compound	system	functional	remark	change in zero-point energy from the adsorbed initial state to the transition state [eV]	ΔE_ZPE of the TS, referenced to infinitely separated reactants [eV]
SiO2(0001) (α-quartz, bare, siloxane termination)	reaction ZrCp(NMe2)3 → Zr(C5H5)(NMe2)2* + NMe2* (dissociative adsorption), simulation box cross-sectional area: 1.44 nm2	r2SCAN+rVV10	the saddle may be that of another motion	0.02	0.03